DFT-LDA run on Co1 Fe2 Ni2 (space group I4mm, #107) (remark: doubtful: it includes the strain energy of another functional's geometry) finished: enthalpy of formation = 0.11 eV/atom
r2SCAN+D3(BJ) run on Al1 B1 N1 P1 (space group Pmc2₁, #26) (remark: doubtful: it includes the strain energy of another functional's geometry) finished: enthalpy of formation = -0.71 eV/atom
GGA-PBE run on Nb1 Si2 Zr1 (space group Pmmm, #47) finished: enthalpy of formation = -0.43 eV/atom
MS2 run on Mo1 Se1 Te1 (space group P6₃mc, #186) (remark: doubtful: it includes the strain energy of another functional's geometry) finished: enthalpy of formation = -0.48 eV/atom
GGA-PBE run on C3 N1 Ti4 (space group Pm3̄m, #221) (remark: doubtful: it includes the strain energy of another functional's geometry) finished: enthalpy of formation = -1.12 eV/atom
PBE+U run on Ag2Ni5Ge4O14 (space group P-1) finished: enthalpy of formation = -1.48 eV/atom
GGA-PBEsol run on Ga2 Te5 (space group I4/m, #87) finished: enthalpy of formation = -0.21 eV/atom
LAK run on C1 N1 Ru1 Ti1 (space group P6₃mc, #186) (remark: doubtful: it includes the strain energy of another functional's geometry) finished: enthalpy of formation = -0.36 eV/atom
GGA-PBEsol run on cubic LaCuO₃, started as P4/mmm finished: enthalpy of formation = -2.03 eV/atom
GGA-PBEsol run on Al1 Ga3 Mn4 (space group Pmmm, #47) finished: enthalpy of formation = -0.17 eV/atom
DFT-LDA run on Ge1 Mg1 O6 Sn1 Zn1 (space group R3, #146) (remark: doubtful: it includes the strain energy of another functional's geometry) finished: enthalpy of formation = -2.05 eV/atom
SevenNet-0 (machine-learned potential) run on As1 Br1 Cd2 (space group P3m1, #156) finished: enthalpy of formation = -0.40 eV/atom
PBE+U run on Ag1 Fe1 O6 Si2 (space group C2/c, #15) finished: enthalpy of formation = -2.39 eV/atom
r²SCAN run on Al1 In1 O6 Sc2 (space group R3, #146) finished: enthalpy of formation = -3.19 eV/atom
GGA-PBEsol run on AgCu2Ti (space group F-43m) finished: enthalpy of formation = 0.06 eV/atom
GGA-PBE run on Ba1 F2 Hf1 O2 (space group R3m, #160) finished: enthalpy of formation = -3.36 eV/atom